Calculated properties

Task: estimate the r2SCAN+rVV10 result for ZrSnSeS2 (Pnma).
Answer: mass per unit volume 4.68 g cm⁻³, E_compound − E_competing phases 20 meV/atom and E_coh per atom 4.89 eV/atom

Q: What does r²SCAN give for RbScHf3N5 (rubidium scandium hafnium nitride) (R3m)?
A: The ΔEf is -1.75 eV/atom.

Q: What does HSE give for LiSrYMg3N4 (P3m1)?
A: The calculated minimum direct energy gap is 2.88 eV and the calculated energy gap including spin-orbit interaction is 2.60 eV.

Q: What does r2SCAN+rVV10 give for GdSc22CrTe12Se24 (010) (Pm)?
A: The specific surface energy is 0.51 J m⁻².